Computed values

## AlOs (Pm3̄m), Os lattice sites left vacant at random, c = 6.1/100 per lattice site, or 12% relative to Os sites only
r²SCAN on PBEsol geometries results
density of states at the Fermi level: 0.64 states/(eV atom)

## YF₃(s) (Pnma), etch reaction YF3(s) + 2 pyridine(g) → YF3(py)2(g) (py = pyridine)
ωB97M-V//r²SCAN+rVV10 results
remark: only r2SCAN+rVV10 has a lab check's verdict
overall reaction energy per removed atom: 2.25 eV

## fluorite CoSi₂ Σ11 (113)[11̄0] STGB containing Co substituted for Si, GB solute coverage = 1.07 atoms nm⁻²
PBEsol + Landauer transport results
remark: the same calculation in r2SCAN missed its lab check on pure metals' clean boundaries; what a magnetic solute adds depends strongly on the functional; the functionals differ on the solute's moment; may not be converged; its magnetic state is unsure
RA_doped − RA_clean: -0.24 fΩ m²
RA: 1.63 fΩ m²
average electron reflection coefficient: 56.9 %
ballistic Landauer conductance per unit area: 0.3490 ×10¹⁵ S/m²

## rearranged NH₂/NH-terminated amorphous Si₃N₄ after adsorption of 0.9 HCl/nm², 1.16 nm² surface cell
HSE06//r²SCAN+rVV10 results
remark: a rebuilt layer, which a real surface needn't reach; one patch of a glass that a learned potential made
valence-band maximum (VBM) of the upper half-slab on the absolute vacuum scale: -5.59 eV
LUMO energy of the top half of the slab with respect to the vacuum level: -0.87 eV

## CF₃⁻ + O₂ channel of dissociative attachment to CF₃OO in the gas phase, parent molecule: trifluoromethylperoxyl radical
CCSD(T)//ωB97X-D3(BJ) results
remark: not checked against measurements
thermochemical threshold E_th(0 K): -0.09 eV

## PF₃ adsorbed on the Si-precovered (15.4 nm⁻²), Co/Si-terminated (100) surface of CoSi, surface cell area 1.56 nm²
rev-vdW-DF2 results
remark: this method missed its lab check on clean surfaces; the layer is metastable
adsorption energy E_ads (negative = bound): -0.30 eV

## gaseous SiH3(NSi2H6), name: trisilylamine (TSA)
binary-encounter-Bethe (BEB) theory on Hartree-Fock orbitals with an ωB97M-V threshold results
remark: not checked against measurements
maximum total EI cross section: 13.8 Å²
electron energy E_max at peak ionization cross section: 66 eV

## low-density amorphous InGaZnO₄ (5.53 g/cm³), Ga atom (bonded to 4 O; 3.01 Å from the defect) at an O vacancy holding one H (charge -1; as H on metal; the missing O was bonded to 4 In; nearest metals In at 1.9 Å, In at 2.0 Å, In at 2.5 Å, In at 2.7 Å and Ga at 3.6 Å)
LAK on r²SCAN geometries results
remark: such values missed their lab check; a learned potential made the glass; metals trap two of the electrons, and in HSE06 such forms are almost never as stable as charge +1; includes a lasting rearrangement of the glass
C_Q (e²qQ/h) of ⁷¹Ga: 11.6 MHz

## gaseous W(PH3)⁻, quartet, rearranged, anion of: (phosphine)tungsten
ωB97X-D3(BJ) results
W–P distance: 2.377 Å

## polar orthorhombic (Pca21) ZrO2 with Sc on 6.25% of the cation sites and compensating vacancies on 1.56% of the O sites, clamped to the polar phase's (001) plane at +3% biaxial strain, in its own lowest orientation, one quasi-random Zr30Sc2O63 cell
r²SCAN+rVV10 results
average AIM (Bader) charge of Sc: 2.12 e
average AIM (Bader) charge of Zr: 2.69 e
average AIM (Bader) charge of O: -1.35 e

## baddeleyite (ZrO₂), Si_Zr center, spin magnetic moments of 0 and 1 μB in charge states 0 and -1, respectively, metastable in charge state 0
HISS results
remark: the host also self-traps holes; such values missed their lab check
full width at half maximum of the emission band at 0 K for hole capture at charge -1: 0.42 eV

## AlI₃ adsorbed on the Al/Ir termination of IrAl(110)
optB88-vdW//rev-vdW-DF2 results
remark: the same calculation in rev-vdW-DF2 missed its lab check
adsorption energy E_ads (negative = bound): -3.19 eV
formation energy referenced to solid Al and gas-phase HI and H₂: -6.14 eV